Computed values

Q: What does LDA give for Sc₂PdZn (space group Fm3̄m, no. 225)?
A: The near-Fermi-level density of states (DOS, window half-width ≈ 0.2 eV) is 0.653 states/eV per atom and the mean magnitude of the group velocity on the Fermi surface is 4.376 10⁵ m/s.

Q: What does r2SCAN-L give for Y₃PdIn₅ (space group P6̄2m, no. 189)?
A: The near-Fermi-level density of states (DOS, window half-width ≈ 0.2 eV) is 0.319 states/eV per atom.

Task: estimate the GGA-PBEsol result for Nb₂Co₄Al₃ (space group P3̄m1, no. 164).
Answer: near-Fermi-level density of states (DOS, window half-width ≈ 0.2 eV) 0.676 states/eV per atom, spin polarization near the Fermi level 25.17 %, largest single-site spin moment (m_max) 0.916 μ_B, MCA energy (positive for easy-axis anisotropy) -0.023 meV per atom, magnetocrystalline anisotropy energy per unit volume (positive values favor an easy axis) -0.280 MJ/m³ and μ_orb of the most magnetic element 0.026 μ_B

Task: estimate the HSE03 result for CoPd₅ (space group Amm2, no. 38).
Answer: near-Fermi-level density of states (DOS, window half-width ≈ 0.2 eV) 0.533 states/eV per atom, spin polarization near the Fermi level -58.09 % and largest single-site spin moment (m_max) 2.523 μ_B

Q: What does r²SCAN give for BaZnIn (space group C2/m)?
A: The near-Fermi-level density of states (DOS, window half-width ≈ 0.2 eV) is 0.747 states/eV per atom.

Task: estimate the LDA result for AgCu₃Zn₄ (space group P4/mmm, no. 123).
Answer: near-Fermi-level density of states (DOS, window half-width ≈ 0.2 eV) 0.244 states/eV per atom

Q: What does r²SCAN give for Hf₂Pt₂Co₂ZnGa (space group P4̄m2, no. 115) (+0.75% uniaxial strain along [110])?
A: The near-Fermi-level density of states (DOS, window half-width ≈ 0.2 eV) is 0.231 states/eV per atom, the spin polarization near the Fermi level is 94.94 % and the largest single-site spin moment (m_max) is 1.477 μ_B.

Q: What does rVV10+SOC give for SrRuAs (space group P4/nmm, no. 129)?
A: The near-Fermi-level density of states (DOS, window half-width ≈ 0.2 eV) is 0.669 states/eV per atom.

Task: estimate the LDA result for SrSnS₃ (space group Pm3̄m, no. 221).
Answer: near-Fermi-level density of states (DOS, window half-width ≈ 0.2 eV) 0.414 states/eV per atom

Q: What does HSE give for InB₃NP₃ (space group Pm, no. 6) (on the lattice of GaB3NP3)?
A: The near-Fermi-level density of states (DOS, window half-width ≈ 0.2 eV) is 0.092 states/eV per atom.

Q: What does HSE give for Zr₂Mo₂C₃ (space group R3̄m, no. 166)?
A: The near-Fermi-level density of states (DOS, window half-width ≈ 0.2 eV) is 0.374 states/eV per atom.

Task: estimate the r²SCAN result for Ta₅Ge₂C₃ (space group R3̄m, no. 166).
Answer: near-Fermi-level density of states (DOS, window half-width ≈ 0.2 eV) 0.433 states/eV per atom